First-principles data

a rutile TiO₂ supercell (8 formula units) containing 1 oxygen vacancy and 1 Sr substituting for Ti (lowest arrangement found, stress-free, space group Cm) was studied in r2SCAN+rVV10 (remark: not checked against measurements), where its ECN of Sr equals 5.8, its maximum displacement of strontium atoms from their ideal sites equals 0.45 Å and its maximum displacement of oxygen atoms from their ideal sites equals 0.59 Å. Within r2SCAN, a Hf monovacancy (V_Hf) in zircon-type HfSiO₄ (net spin 0 μB at charge -2 and 1 μB at charge -3) (remark: a lower electronic state was found; one charge is never the lowest (negative U); less sure for a partly filled level; such energies were too low in their lab check) is found to have a vertical optical emission energy, conduction band to defect, charge -2 before capture of 0.34 eV, a vertical photoionisation energy for electron release from charge state -3 of 5.64 eV, a vertical emission energy for radiative capture of a hole by the defect in charge state -3 of 0.36 eV and a vertical excitation energy from the VBM to the defect level, initial charge state -2 of 5.65 eV. Within r2SCAN+rVV10, the reaction H(g) + Cl* → HCl(g) (abstraction by a radical) at a surface Ge atom on Ge(110)-Cl surface (1.36 nm² cell) (remark: this method missed its lab check on barriers; includes the strain of a crowded layer) is found to have a ΔE‡ (from the adsorbed state) of 0.05 eV, an apparent activation energy (TS relative to the separated reactants) of -0.07 eV, a reverse barrier from the adsorbed products of 1.66 eV and an energetic span δE, max(E_j − E_i) with state j after state i, desorption included of 0.31 eV. Within HSE06 on r2SCAN geometries, an O atom (bonded to 3 Ga; 2.88 Å from the defect) at an O vacancy (charge 0; the missing O was bonded to 2 Ga and 1 Zn; nearest metals Zn at 1.6 Å, Ga at 1.6 Å, Ga at 1.6 Å, Ga at 3.1 Å and Ga at 3.3 Å) in amorphous 1:2:1 indium-gallium-zinc oxide (remark: such values missed their lab check; a learned potential made the glass) is found to have a nuclear quadrupole coupling constant C_Q of ¹⁷O of 6.16 MHz. Within DD-PBE0 + transition-state theory with r2SCAN prefactors, oxygen vacancy (V_O) in a-InGaZnO₄ (168-atom sample no. 4) (remark: a learned potential made the glass; not checked against measurements) is found to have a log₁₀ D_q (cm² s⁻¹), q = +2, at 100 °C of -21.6, a log₁₀ D_q (cm² s⁻¹), q = +2, at 200 °C of -17.2, a log₁₀ D_q (cm² s⁻¹), q = +2, at 300 °C of -14.5 and a log₁₀ D_q (cm² s⁻¹), q = +2, at 400 °C of -12.5. the gas-phase dissociative electron attachment e⁻ + MoOClBr → MoOBr + Cl⁻ was studied in B2GP-PLYP-D3(BJ)//ωB97X-D3(BJ) (remark: not checked against measurements), where its thermochemical onset at 0 K equals 0.96 eV. The reaction H* + H* → H2(g) (recombinative desorption) at neighbouring atoms of two dimers in one row (Si-H and Si-H) on H-passivated Si₀.₇₅Ge₀.₂₅(001) with a 2×1 reconstruction (2.41 nm² cell) was studied in r2SCAN+rVV10 (remark: not checked against measurements; one random arrangement of the alloy), where its reaction energy ΔE_r to the isolated products equals 2.33 eV, its reaction energy to the adsorbed products, before desorption equals 2.29 eV and its energy of desorption of the gaseous product equals 0.04 eV. Within scalar-relativistic ωB97M-V, an isolated Cd⁰–Cs⁰ atom pair (lowest electronic state found, relative to the separate atoms) (remark: not checked against measurements) is found to have an E_int at R = 0.8 Å of 744.7 eV, an E_int at R = 0.9 Å of 473.8 eV, an E_int at R = 1 Å of 301.1 eV, an E_int at R = 1.1 Å of 193.8 eV, an E_int at R = 1.2 Å of 127.5 eV and an E_int at R = 1.3 Å of 85.94 eV. Within PBEsol (partly with r2SCAN force constants) + T-matrix and Boltzmann transport, H incorporated on the N sublattice (H_N) in w-InN (charge +2, no free-carrier scattering, 1e20 defects/cm³, averaged over directions) (remark: the same calculation in r2SCAN missed its lab check on dopants that give free carriers; the host's gap nearly or wholly closes in this functional; rough, as an atom is too loosely held to be harmonic) is found to have a κ_lat at 300 K with the defects modeled as pure mass disorder of 111 W m⁻¹ K⁻¹. Within r2SCAN-D4//ωB97X-D3(BJ), the gas-phase dissociation MoCl3(NCMe)2 → MoCl3(NCMe) + MeCN (NCMe: acetonitrile) (remark: not checked against measurements) is found to have a bond dissociation energy at 0 K of 1.10 eV. Within ωB97X-D3(BJ), the reactant complex of the gas-phase reaction Hf(CH3O)3Cp + cyclo[OSiH2OSiH2OSiH2] → Hf(OSiH2OSiH2OSiH2(cyclo[CHCHCHCHCH]))(CH3O)3 (singlet; second reactant: a molecular model of a siloxane ring of three Si; surface modeled: silica) is found to have a ΔS with respect to the free reactants at 298 K and 1 bar of -204.5 J/(mol K), a r(O-Si) for the shorter additional inter-reactant bond of 2.09 Å, a Mayer bond order of the shorter additional O-Si bond between the two reactants of 0.34, an O–Si bond length for the longer additional bond between the two reactants of 2.13 Å, an O-Si Mayer bond index for the longer of the additional bonds between the reactant fragments of 0.31 and an overall charge on the first reactant's atoms by Hirshfeld (stockholder) partitioning of 0.26 e. polar orthorhombic (Pca21) Hf₀.₅Zr₀.₅O₂ with Fe on 6.25% of the cation sites and compensating vacancies on 1.56% of the O sites (stress-free, one quasi-random Hf15Zr15Fe2O63 cell) was studied in LDA (remark: not checked against measurements), where its mean high-frequency relative permittivity equals 5.53. Within HSE06, an O vacancy with added S near the interface of amorphous SiO2 on amorphous InGaZnO4 (model 2) (2.3 Å into the amorphous InGaZnO4 from interface 1) (remark: one site in one model; the defect moves or rebonds away from this site; an unsure charge correction; a lower structure may be missing; not checked against measurements) is found to have a binding energy of S relative to a free S atom (positive if bound), Fermi level at the CBM of amorphous InGaZnO₄ of 3.10 eV. Cl atom transfer from adsorbed SiCl₃N(CH₃)₂ to the Si-terminated Mo₃Si(110) surface, leaving SiCl₂N(CH₃)₂* was studied in RPBE//rev-vdW-DF2, where its transition-state energy referenced to the vapor-phase reactant equals 1.16 eV. Within ωB97M-V//PBE0-D3(BJ), the gas-phase reaction Si5H12 + H2O → Si(SiH3)3(OH) + SiH4 (remark: not checked against measurements) is found to have a reaction enthalpy at 298 K of -49.3 kJ/mol, a Gibbs free energy of reaction at 298 K and 1 bar of -52 kJ/mol, a Gibbs free energy of reaction at 500 K and 1 bar of -57 kJ/mol and a Gibbs free energy of reaction at 700 K and 1 bar of -61 kJ/mol. ScAu₂ in #139 (r2SCAN structure) was studied in r2SCAN, where its Sharvin conductance per unit area through the (001) plane equals 0.415 ×10¹⁵ S/m², its Sharvin conductance per unit area through the (100) plane equals 0.446 ×10¹⁵ S/m², its Sharvin conductance per unit area through the (110) plane equals 0.487 ×10¹⁵ S/m², its Sharvin conductance per unit area through the (101) plane equals 0.458 ×10¹⁵ S/m² and its Sharvin conductance per unit area through the (111) plane equals 0.479 ×10¹⁵ S/m². TiCl₄ on Si-terminated C54 TiSi₂(111) with a preadsorbed chlorine density of 5.9 × 10¹⁴ atoms/cm² (1.36 nm² cell) was studied in rev-vdW-DF2 (remark: this method missed its lab check on clean surfaces; the surface itself rearranges; the layer rearranges into a higher form than its reference, and a lower one may exist), where its adsorption energy ΔE_ads (exothermic negative) equals -0.69 eV and its ΔE_ads relative to the clean surface (positive = weaker adsorption) equals 0.09 eV. Within PBE0-D4//rev-vdW-DF2, solid Sn(C7H5O2)(Me)3 (C7H5O2 has SMILES O=c1cccccc1[O-]) (molecular crystal, space group P21/c, 4 formula units per primitive cell) (remark: the same calculation in rev-vdW-DF2 missed its lab check on differences between like compounds) is found to have a magnitude of the static lattice energy (vibrations neglected) of 96.4 kJ/mol, a subl. enthalpy (298 K, ΔE_static − 2RT approximation) of 91.4 kJ/mol and a van der Waals (D4) contribution to the static-lattice sublimation energy of 102.9 kJ/mol. Within rev-vdW-DF2, CH₃CH(CH₃)NC(CH₃)NC(CH₂)CH₃ adsorbed at the Ni-terminated (100) face of δ-Ni₂Si, with axes b < a < c (remark: this method missed its lab check) is found to have a formation energy w.r.t. CH₄(g) + NH₃(g) + H₂(g) of 5.63 eV. polar orthorhombic (Pca21) ZrO₂ with Er on 6.25% of the cation sites and compensating vacancies on 1.56% of the O sites ((111) film at -2% biaxial strain, one quasi-random Zr30Er2O63 cell) was studied in LDA (remark: not checked against measurements), where its mean static k value at fixed strain equals 24.4, its out-of-plane static dielectric constant at fixed strain equals 24.6, its mean high-frequency relative permittivity equals 5.42, its ε_aa(0) at fixed strain, a being the long axis equals 20.1, its low-frequency dielectric constant along [010], clamped cell equals 24.9 and its low-frequency dielectric constant along [001], the polar axis, at constant strain equals 28.2. Within ωB97M-V//ωB97X-D3(BJ), gaseous Sn(dmamp)2 (name: bis(1-dimethylamino-2-methyl-2-propoxo)tin) (remark: not checked against measurements; the ion is at best metastable) is found to have an adiabatic EA with rearrangement of the anion of -0.21 eV and a vertical detachment energy (VDE) of the structurally rearranged anion of 1.09 eV. The etch step (*N)2(*NH)Si(SH) + H2O(g) → (*N)2Si(OH)(SH)···*NH2 (H2O adding across the Si-N back bond (to *NH)) on β-Si3N4(0001) with 6.0 NH2 and 6.0 NH per nm² (1.50 nm² cell) was studied in r2SCAN+rVV10, where its E_HOMO (slab, before reaction, vs. vacuum) equals -4.55 eV, its energy of the lowest unoccupied state of the initial slab, referenced to vacuum equals -0.64 eV and its change in the slab's outward dipole per simulation cell on going from the unreacted surface to the saddle point equals -0.10 e Å. the gas-phase dissociation SiMe3(dmp) → SiMe2(dmp) + CH3 (dmp: 3-dimethylaminopropyl) was studied in PBE0-D3(BJ)//ωB97X-D3(BJ) (remark: not checked against measurements), where its bond dissociation energy at 0 K equals 3.74 eV. Within r2SCAN, an O atom (bonded to 3 In; 3.62 Å from the defect) at interstitial H (charge +1; as a hydroxyl; nearest metals In at 2.5 Å, In at 2.7 Å, Ga at 2.7 Å, In at 2.8 Å and In at 2.9 Å) in amorphous 10:1:1 indium-gallium-zinc oxide (remark: such values missed their lab check; a learned potential made the glass; includes a lasting rearrangement of the glass) is found to have a nuclear quadrupole coupling constant C_Q of ¹⁷O of 3.58 MHz and a quadrupolar asymmetry parameter η_Q of 0.55. HfCl₄ adsorbed at the bare (010) face of α-MoO₃ (coverage 0.77 per nm², intact) was studied in r2SCAN+rVV10, where its net Bader charge of the adsorbate equals 0.06 e and its adsorption-induced change in vacuum level, ΔE_vac equals 0.52 eV. the gas-phase reaction Hf(NMe2)3(OEt) → Hf(NMe2)3(OH) + C2H4 was studied in ωB97M-V//PBE0-D3(BJ) (remark: not checked against measurements), where its one-step activation enthalpy at 298 K equals 276.9 kJ/mol, its single-step barrier height in Gibbs free energy at 298 K and 1 bar equals 279 kJ/mol, its single-step barrier height in Gibbs free energy at 500 K and 1 bar equals 280 kJ/mol and its single-step barrier height in Gibbs free energy at 700 K and 1 bar equals 280 kJ/mol. a single Mo adatom on the Ru_0.75Ta_0.25 top layer of Ru(0001) was studied in RPBE (remark: the same calculation in r2SCAN+rVV10 missed its lab check on metal adatoms; the added element's arrangement is assumed), where its adatom adsorption energy, E_ads = E(slab+atom) − E(slab) − E(atom) equals -5.223 eV. Within r2SCAN, an In atom (bonded to 5 O; 2.09 Å from the defect) at an O vacancy holding one H (charge +1; as H on metal; the missing O was bonded to 1 In and 3 Zn; nearest metals Zn at 1.7 Å, In at 2.1 Å, Zn at 2.2 Å, Zn at 2.5 Å and Zn at 3.1 Å) in amorphous indium zinc oxide with an atomic In:Zn ratio of 1:3 (remark: such values missed their lab check, which had only other elements; a learned potential made the glass) is found to have a ¹¹⁵In NMR quadrupolar coupling parameter C_Q of 113 MHz and a quadrupolar asymmetry parameter η_Q of 0.41. Within PBE0-D3(BJ) on r2SCAN+rVV10 geometries, one Ne atom in methyl-terminated OSG (SiCOH) with Me/Si ≈ 0.67 (Si₂₇C₁₈O₄₅H₅₄ cell) (remark: not checked against measurements; the glass is a bond-switching model) is found to have a ΔE_sol (free gas → lowest-energy site, negative if exothermic, median over 5 cells) of -0.09 eV. Within harmonic transition-state theory on r2SCAN+rVV10//rev-vdW-DF2, the reaction C2H5* → C2H4* + H* on Ni/Si-terminated NiSi(111) (remark: the same calculation in rev-vdW-DF2 missed its lab check on barriers) is found to have a log10 k_fwd (s⁻¹) at 200 °C of -2.8, a log10 k_fwd (s⁻¹) at 300 °C of -0.2, a log10 k_fwd (s⁻¹) at 400 °C of 1.6 and a log10 of the backward rate constant in site⁻¹ s⁻¹ at 300 °C and unit coverages of -2.7. Si incorporated on the Sr sublattice (Si_Sr) in tausonite (SrTiO₃) (in the growth that favours it most, with chemical potentials relative to the elements of -0.46 eV for Si and -2.73 eV for Sr) was studied in r2SCAN with HSE06 band edges (remark: the perfect host is probably unstable at 0 K; not checked against measurements), where its charge-state +2 formation energy (E_F at the VB maximum) equals -3.47 eV, its charge-state 0 formation energy (E_F at the VB maximum) equals 2.90 eV and its defect formation energy with E_F halfway between the VBM and CBM equals -0.14 eV. AlH₃F* on Al-terminated RuAl(100) was studied in r2SCAN+rVV10//rev-vdW-DF2 (remark: the same calculation in rev-vdW-DF2 missed its lab check), where its E_f [reference phases: Al(s), HF(g), H₂(g)] equals -3.89 eV.